Calculated properties

Task: estimate the AFQMC result for trigonal AgGaS<sub>2</sub> (AGS) in #156.
Answer: atomization energy per atom 3.483 eV atom⁻¹

Task: estimate the AFQMC result for Li2MgBeN2 in R3m.
Answer: atomization energy per atom 3.768 eV atom⁻¹

Q: What does AFQMC give for carbon dioxide-III in #64?
A: The atomization energy per atom is 5.695 eV atom⁻¹.

Task: estimate the AFQMC result for monoclinic SbSeCl in #11.
Answer: atomization energy per atom 2.793 eV atom⁻¹

Q: What does AFQMC give for tetragonal SrF<sub>2</sub> (strontium fluoride) in #129?
A: The atomization energy per atom is 5.258 eV atom⁻¹.
When SrF2 (Fm-3m) is measured, the cohesive energy is 1534 kJ/mol (atomization energy of the solid, per formula unit).

Q: What does AFQMC give for orthorhombic PbS (lead sulphide) in #63?
A: The atomization energy per atom is 3.756 eV atom⁻¹.
In experiments on PbS (Fm-3m), the cohesive energy is 570 kJ/mol (heats of formation).

Task: estimate the AFQMC result for cubic SiH<sub>4</sub> (monosilane) in #217.
Answer: atomization energy per atom 2.854 eV atom⁻¹

Q: What does AFQMC give for rhombohedral CBrN in #160?
A: The atomization energy per atom is 4.104 eV atom⁻¹.

Q: What does AFQMC give for cubic CsMgF<sub>3</sub> (cesium magnesium fluoride) in #221 (initial symmetry I4/mcm)?
A: The atomization energy per atom is 4.487 eV atom⁻¹.